Simulation summary

hexagonal ZrAu2Al in P6_3/mmc by EAM (force field) -> bulk modulus 96 GPa